Simulation summary

PtAsO₄ (I4₁md, tetragonal) | r2SCAN | maximum ρλ over the transport axes: 118 ×10⁻¹⁶ Ω m²
Bi₂RuTi₆ (P6̄2m, hexagonal) | r2SCAN | maximum ρλ over the transport axes: 52.9 ×10⁻¹⁶ Ω m²
ZnCu₄Sc₅ (P4/mmm, tetragonal) | r2SCAN | maximum ρλ over the transport axes: 13.4 ×10⁻¹⁶ Ω m²
RhFe₂ (Cmcm, orthorhombic) | r2SCAN | maximum ρλ over the transport axes: 12.8 ×10⁻¹⁶ Ω m² | current spin polarization: 69 %
In₂IrLaTe (P4/mmm, tetragonal) | r²SCAN+rVV10 | maximum ρλ over the transport axes: 56.1 ×10⁻¹⁶ Ω m²
Al₄Ag₅ (I4/mmm, tetragonal) | r2SCAN | maximum ρλ over the transport axes: 16.3 ×10⁻¹⁶ Ω m²
Rh₃NbY₂ (R3̄m, rhombohedral) | r2SCAN | maximum ρλ over the transport axes: 13.4 ×10⁻¹⁶ Ω m²
Sc6SnTe5 (C2/m) | r²SCAN+rVV10 | maximum ρλ over the transport axes: 20.4 ×10⁻¹⁶ Ω m²